Calculated properties

The W_V defect in rhombohedral VAl2B2O7 (R32) (1 of 4 replaced) was studied in HSE06 hybrid DFT, where its calculated energy of the lowest unoccupied state relative to the highest occupied state equals 1.581 eV, its total spin moment ms of the cell equals 11 Bohr magnetons and its maximum local spin moment equals 2.665 Bohr magnetons.

orthorhombic tungsten tetraboride (Immm) was studied in RPA@r2SCAN, where its formation energy from the elements equals -0.10 eV atom⁻¹.

MnAuCuAl (F-43m) was studied in SOGGA, where its maximum local spin moment equals 3.533 Bohr magnetons, its magnetocrystalline anisotropy energy (MAE, easy axis positive) equals 0.000 meV atom⁻¹, its uniaxial magnetocrystalline anisotropy constant Ku (positive for easy axis) equals 0.000 MJ/m³ and its atomic orbital magnetic moment (most magnetic element) equals 0.009 Bohr magnetons.

Within HSE06 hybrid DFT, hexagonal La3CuSiSe7 (P63) is found to have a calculated largest energy gap near the Fermi level of 2.339 eV and a calculated energy of the lowest unoccupied state relative to the highest occupied state of 2.339 eV.

Within DFT (PBEsol), the (010) surface of CaPtSi (Pnma) (4.3 Å film) is found to have a vacuum work function of 2.91 eV.

Within mBEEF, the (110) surface plane of tetragonal Ti4RuAg (P4/mmm) (film thickness 6.4 Å) (remark: doubtful: it includes the strain energy of another functional's geometry) is found to have a surface energy of 2.09 J m-2.

Within N12-SX, Mg3WO6 (P21/c) is found to have a calculated bandgap of 4.99 eV.

Within HSE06 hybrid DFT, the Ni_Pd defect (site 1 of 2) in cubic Pd4Al (P213) (6.25% Ni doping) is found to have a density of states N(E) averaged over approximately EF ± 0.4 eV of 0.378 states/eV per atom.

monoclinic digallium pentatelluride (C2/m) was studied in HSE06+D3, where its cell parameter a equals 13.58 Å, its b-axis length equals 4.151 Å, its c equals 10.06 Å, its density equals 5.664 g/cc, its mean nearest-neighbour distance equals 2.658 Å and its conventional unit cell angle β equals 126.5 degrees. In the lab, Ga2Te5 (tetragonal, I4/m) shows a density of 5.85 g/cm³ (single crystal, directly measured density).

orthorhombic Rb2MnSe2 (Ibam) was studied in r2SCAN meta-GGA (remark: not the ground state), where its maximum local spin moment equals 4.443 Bohr magnetons.

Within vdW-DF3-opt2, the (101) surface plane of tetragonal Y5RhPd4 (P4/mmm) (film thickness 10.1 Å) (remark: doubtful: it includes the strain energy of another functional's geometry) is found to have a surface energy of 1.59 J m-2.

Within rMS-RPBEl, cubic Ti3Sb (Pm-3m) is found to have a density of states N(E) averaged over approximately EF ± 0.2 eV of 1.376 states/eV per atom and a mean carrier speed at the Fermi energy of 2.355 10⁵ m/s.